| compound | symmetry | functional | average electron effective mass [mₑ] |
|---|---|---|---|
| Sn2Bi2Te5 | P-3m1 | mBEEF | 0.15 |